Computed values

| crystal | space group | system | functional | remark | single-band carrier concentration at 295 K from the absolute value of the mean R_H [×10²² cm⁻³] | μ_H(295 K) per nm of mean free path [cm² V⁻¹ s⁻¹] |
|---|---|---|---|---|---|---|
| La7Rh3 | P63mc | r2SCAN structure | PBEsol + Boltzmann transport with a constant mean free path | the same calculation in r2SCAN missed its lab check | 1.40 | 1.55 |
| CsCl-type AuLu | - | cell and coordinates from the r²SCAN meta-GGA | r2SCAN + Boltzmann transport with a constant mean free path | this method missed its lab check | 8.74 | 0.650 |
| Ca2In | Pnma | r2SCAN structure, axes b < a < c | r2SCAN + Boltzmann transport with a constant mean free path | this method missed its lab check; the bands' parts of the mean Hall coefficient nearly cancel, so unequal scattering could change even its sign | 1.24 | 1.25 |
| Bi3Ba | Pm-3m | cell and coordinates from the r²SCAN meta-GGA | r2SCAN + Boltzmann transport with a constant mean free path | this method missed its lab check; without dispersion, so weakly bound layers or chains may lie too far apart; the lattice has imaginary phonons at 295 K in one or more functionals; the bands' parts of the mean Hall coefficient nearly cancel, so unequal scattering could change even its sign | 4.90 | 0.948 |
| CdCu2 Laves phase | P6_3/mmc | cell and coordinates from the r²SCAN meta-GGA | PBEsol + Boltzmann transport with a constant mean free path | the same calculation in r2SCAN missed its lab check | 9.29 | 0.714 |
| AuCu3-type Pt3Y | - | cell and coordinates from the r²SCAN meta-GGA | HSE06 + Boltzmann transport with a constant mean free path | the same calculation in r2SCAN missed its lab check | 2.31 | 2.32 |
| Sn2Mg2Ba | P4/nmm | cell and coordinates from the r²SCAN meta-GGA | HSE06 + Boltzmann transport with a constant mean free path | the same calculation in r2SCAN missed its lab check; may not be converged; so anisotropic that a polycrystal's value can lie far from the mean | 1.21 | 1.03 |
| MgCd | Pmma | r2SCAN structure, axes b < a < c | HSE06 + Boltzmann transport with a constant mean free path | the same calculation in r2SCAN missed its lab check | 3.37 | 1.42 |
| Zr2Sb | I4/mmm | r2SCAN structure | r2SCAN with spin–orbit coupling + Boltzmann transport with a constant mean free path | the same calculation in r2SCAN missed its lab check; so anisotropic that a polycrystal's value can lie far from the mean | 1.91 | 1.87 |
| Al8Cu4Lu | I4/mmm | cell and coordinates from the r²SCAN meta-GGA | PBEsol + Boltzmann transport with a constant mean free path | the same calculation in r2SCAN missed its lab check | 4.79 | 0.768 |
| shandite (Pb2Ni3S2) | - | cell and coordinates from the r²SCAN meta-GGA | HSE06 + Boltzmann transport with a constant mean free path | the same calculation in r2SCAN missed its lab check | 2.57 | 0.975 |
| Pd2BaAs2 | P4/mmm | cell and coordinates from the r²SCAN meta-GGA | r2SCAN + Boltzmann transport with a constant mean free path | this method missed its lab check | 4.42 | 0.630 |
| SrAg | Pnma | r2SCAN structure, axes b < c < a | r2SCAN + Boltzmann transport with a constant mean free path | this method missed its lab check; the bands' parts of the mean Hall coefficient nearly cancel, so unequal scattering could change even its sign | 8.37 | 0.340 |
| Cu2LuSi2 | I4/mmm | cell and coordinates from the r²SCAN meta-GGA | PBEsol + Boltzmann transport with a constant mean free path | the same calculation in r2SCAN missed its lab check | 1.87 | 1.96 |
| Zr3O | R32 | r2SCAN structure | HSE06 + Boltzmann transport with a constant mean free path | the same calculation in r2SCAN missed its lab check; so anisotropic that a polycrystal's value can lie far from the mean | 0.848 | 1.58 |
| In4Pd2Y5 | Pbam | structure optimized with r2SCAN, axes chosen so that b > a > c | LAK + Boltzmann transport with a constant mean free path | the same calculation in r2SCAN missed its lab check; so anisotropic that a polycrystal's value can lie far from the mean | 2.18 | 1.18 |
| L12 TiIr3 | Pm-3m | r2SCAN structure | r2SCAN with spin–orbit coupling + Boltzmann transport with a constant mean free path | the same calculation in r2SCAN missed its lab check | 4.23 | 1.71 |
| C15 Ni2La | - | cell and coordinates from the r²SCAN meta-GGA | LAK + Boltzmann transport with a constant mean free path | the same calculation in r2SCAN missed its lab check | 2.38 | 1.60 |
| ZnMgY | P-62m | cell and coordinates from the r²SCAN meta-GGA | PBEsol + Boltzmann transport with a constant mean free path | the same calculation in r2SCAN missed its lab check; so anisotropic that a polycrystal's value can lie far from the mean | 1.07 | 3.39 |
| Pd3Pb2As | Cmc21 | r2SCAN structure, axes c < b < a | HSE06 + Boltzmann transport with a constant mean free path | the same calculation in r2SCAN missed its lab check | 1.24 | 2.04 |
| Zintl phase sodium thallide | - | cell and coordinates from the r²SCAN meta-GGA | r2SCAN + Boltzmann transport with a constant mean free path | this method missed its lab check; the lattice has imaginary phonons at 295 K in one or more functionals | 0.724 | 2.97 |
| D019 MgCd3 | P63/mmc | r2SCAN structure | HSE06 + Boltzmann transport with a constant mean free path | the same calculation in r2SCAN missed its lab check | 5.19 | 0.882 |
| RhLaGe2 | Cmcm | structure optimized with r2SCAN, axes chosen so that b > a > c | r2SCAN with spin–orbit coupling + Boltzmann transport with a constant mean free path | the same calculation in r2SCAN missed its lab check; so anisotropic that a polycrystal's value can lie far from the mean | 3.39 | 1.22 |
| full-Heusler SnHfNi2 | Fm-3m | cell and coordinates from the r²SCAN meta-GGA | LAK + Boltzmann transport with a constant mean free path | the same calculation in r2SCAN missed its lab check | 1.85 | 2.37 |
| Ni2Ge | P63/mmc | r2SCAN structure | HSE06 + Boltzmann transport with a constant mean free path | the same calculation in r2SCAN missed its lab check; the lattice has imaginary phonons at 295 K in one or more functionals | 7.46 | 0.993 |
| AuNaGe | Imm2 | r²SCAN geometry, a < b < c setting | r2SCAN + Boltzmann transport with a constant mean free path | this method missed its lab check; so anisotropic that a polycrystal's value can lie far from the mean | 2.20 | 1.49 |
| Cu4Hf3Ge2 | P-62m | cell and coordinates from the r²SCAN meta-GGA | r2SCAN with spin–orbit coupling + Boltzmann transport with a constant mean free path | the same calculation in r2SCAN missed its lab check | 1.59 | 1.31 |
| Zr5Sb3Se | P63/mcm | r2SCAN structure | LAK + Boltzmann transport with a constant mean free path | the same calculation in r2SCAN missed its lab check | 6.52 | 0.459 |
| Pd2In3 | P-3m1 | r2SCAN structure | PBEsol + Boltzmann transport with a constant mean free path | the same calculation in r2SCAN missed its lab check | 2.58 | 1.64 |
| Ru4Al3B2 | P4/mmm | r2SCAN structure | HSE06 + Boltzmann transport with a constant mean free path | the same calculation in r2SCAN missed its lab check; the mean Hall coefficient's sign depends on the scattering that is assumed; so anisotropic that a polycrystal's value can lie far from the mean | 1.62 | 1.41 |
| ZrReSi | P-62m | r2SCAN structure | LAK + Boltzmann transport with a constant mean free path | the same calculation in r2SCAN missed its lab check; so anisotropic that a polycrystal's value can lie far from the mean | 0.336 | 4.98 |
| α-platinum dibismuthide | - | r²SCAN geometry, a < b < c setting | HSE06 + Boltzmann transport with a constant mean free path | the same calculation in r2SCAN missed its lab check; without dispersion, so weakly bound layers or chains may lie too far apart | 0.803 | 1.83 |